Computed values

1. gaseous SiF(NHMe), name: fluoro(methylamido)silicon: ωB97M-V//ωB97X-D3(BJ) (remark: not checked against measurements) vertical IE 9.54 eV, adiabatic ionization potential 9.11 eV
2. gaseous BCl3(AsH3), name: (arsine)trichloroboron: CCSD(T)//ωB97X-D3(BJ) (remark: not checked against measurements; DFT may falsely share the charge between the ion's pieces) IE_ad (cation made up of loosely associated fragments) 9.21 eV